DFT results

Task: estimate the r²SCAN+U result for Pr2Mo2O7 [I41/a].
Answer: ΔHf -2.9 eV/atom

Q: What does DFT-PBEsol give for TcMnIr2 [Pmma]?
A: The ΔHf is -0.3 eV/atom.

Task: estimate the r²SCAN+U result for RbCo2O4 [Cc].
Answer: ΔHf -1.2 eV/atom

Q: What does DFT-PBE give for Sc2Ti3CuSn3 [P63/mcm]?
A: The ΔHf is -0.4 eV/atom.

Q: What does DFT-PBE give for La2CoH2 [I4/mmm]?
A: The ΔHf is -0.3 eV/atom.

Task: estimate the DFT (r2SCAN) result for YThW2N6 [I-42m].
Answer: ΔHf -1.2 eV/atom

Q: What does DFT (r2SCAN) give for UPt2 [I4/mmm]?
A: The ΔHf is -1.0 eV/atom.

Task: estimate the r²SCAN+rVV10 result for RbAlSb2 [Cc].
Answer: ΔHf -0.4 eV/atom

Task: estimate the r²SCAN+U result for NiMn2Cl6 [Pnnm].
Answer: ΔHf -1.4 eV/atom

Q: What does r²SCAN+U give for NiMnCrO4 [Imma]?
A: The ΔHf is -1.9 eV/atom.

Task: estimate the DFT (r2SCAN) result for MgAuGa2 [P63mc].
Answer: ΔHf -0.2 eV/atom

Q: What does DFT (r2SCAN) give for TlYSe2 [R-3m]?
A: The ΔHf is -1.6 eV/atom.

Task: estimate the DFT (r2SCAN) result for copper metagermanate (CuGeO3) [P4/m].
Answer: ΔHf -1.3 eV/atom

Q: What does DFT (r2SCAN) give for KTcAgH9 [Amm2]?
A: The ΔHf is -0.1 eV/atom.

Task: estimate the r²SCAN+rVV10 result for KBiHfS4 [P21/m].
Answer: ΔHf -1.3 eV/atom

Task: estimate the DFT (r2SCAN) result for VMnB8 [P2/m].
Answer: ΔHf -0.3 eV/atom

Task: estimate the HSEsol result for trisodium arsenide (Na3As) [Fm-3m].
Answer: ΔHf -0.4 eV/atom
As measured, Na3As (P63/mmc) has a formation enthalpy of -205 kJ/mol, or -0.531 eV/atom (single crystal, 298.15 K).

Task: estimate the DFT (r2SCAN) result for Lu2Ni6Zn11 [R-3m] (treated as non-magnetic).
Answer: ΔHf -0.3 eV/atom

Task: estimate the r²SCAN+rVV10 result for ordered Cs0.5K0.5AgTe [P-3m1].
Answer: ΔHf -0.8 eV/atom

Task: estimate the r²SCAN+U result for KTl3CrF5 [R32].
Answer: ΔHf -1.9 eV/atom

Q: What does DFT-PBE give for Li2MgAl [Fm-3m]?
A: The ΔHf is -0.1 eV/atom.

Task: estimate the DFT (r2SCAN) result for MgTiCu2 [P4/mmm].
Answer: ΔHf -0.1 eV/atom

Task: estimate the DFT (r2SCAN) result for lithium aluminum disulfide (LiAlS2) [F-43m].
Answer: ΔHf -1.3 eV/atom

Task: estimate the r²SCAN+rVV10 result for Zr2SnSe6 [P-31m].
Answer: ΔHf -1.1 eV/atom

Q: What does r²SCAN+rVV10 give for cubic GeTe [Fm-3m]?
A: The ΔHf is 0.0 eV/atom.
When GeTe (R3m) is measured, the formation enthalpy is -7.8 kcal/mol (298 K).

Task: estimate the DFT-PBE result for ScHf2O6 [P42/mnm].
Answer: ΔHf -3.1 eV/atom

Task: estimate the DFT-PBE result for CoNiBe2 [Fm-3m].
Answer: ΔHf -0.4 eV/atom

Task: estimate the hybrid DFT (HSE06) result for TlY2Cl7 [R3].
Answer: ΔHf -2.2 eV/atom

Q: What does r²SCAN+rVV10 give for metaboric acid (HBO2) [Pna21]?
A: The ΔHf is -2.0 eV/atom.
Measurements on HBO2 (orthorhombic, Pnma) find a formation enthalpy of -788.76 kJ/mol, or -2.0437 eV/atom (298 K).

Q: What does DFT (r2SCAN) give for Ti3W2C5 [R-3m]?
A: The ΔHf is -0.7 eV/atom.

Task: estimate the DFT (r2SCAN) result for TiVN2 [P4/mmm].
Answer: ΔHf -1.6 eV/atom

Q: What does r²SCAN+rVV10 give for YCuTi2S6 [R-3]?
A: The ΔHf is -1.5 eV/atom.